formula & symmetry & theory & result \\
\hline
ZrSn2Br8 & C2/m & r2SCAN+rVV10 shifted to the HSE06 gap & direct absorption onset at α = 1 μm⁻¹ 3.01 eV; calculated absorption onset energy minus bandgap 0.16 eV; direct absorption onset at α = 10 μm⁻¹ 3.05 eV; linear absorption coefficient (direct transitions, 589 nm) 0.00 per μm; ideal solar cell efficiency for a 0.5 μm thick absorber with direct absorption only 4.2 % \\
C20H13IO2S & P-1 & r2SCAN+rVV10 & formation energy per atom -0.01 eV/atom \\
SrLaMnSnO6 & P1 & DFT-HSE06 & calculated energy gap 2.23 eV \\
CrTeSe & P21/m & r2SCAN+rVV10 & DOS at the Fermi level 0.42 per eV per atom \\
C12H9N2O5PV & P21/m & r2SCAN+rVV10 shifted to the HSE06 gap & direct absorption onset at α = 1 μm⁻¹ 3.01 eV; calculated absorption onset energy minus bandgap 0.06 eV; direct absorption onset at α = 10 μm⁻¹ 4.52 eV; linear absorption coefficient (direct transitions, 589 nm) 0.00 per μm; ideal solar cell efficiency for a 0.5 μm thick absorber with direct absorption only 4.2 % \\
Ca2MgPd4Ge3 & P-4m2 & DFT-r2SCAN & small-sphere absorption in water over the 400–700 nm range 33 μm²/μm³; small-sphere absorption in water over the 700–1350 nm range 5.5 μm²/μm³ \\
NaAgMoBr6 & P-31c & r2SCAN+U+rVV10 shifted to the HSE06 gap & calculated absorption onset energy minus bandgap 0.26 eV; direct absorption onset at α = 10 μm⁻¹ 1.58 eV; linear absorption coefficient (direct transitions, 589 nm) 6.8 per μm; ideal solar cell efficiency for a 0.5 μm thick absorber with direct absorption only 24.2 % \\
Au6Zn7 & R-3m & DFT-r2SCAN & formation energy per atom -0.14 eV/atom \\